First-principles data

Cs1 H1 Na1 P1 (P3m1), Ge replacing P, doped with 25% germanium by DFT-r2SCAN (remark: doubtful) => average nearest-neighbor distance at the doped site 1.616 Å
Mg2 Si2 Y1 (P4/mmm), neutral vacant Mg site (site 2 of 2), 30 atoms per supercell, pure elements as reference by LAK (remark: doubtful: it includes the strain energy of another functional's geometry) => E_f 0.9 eV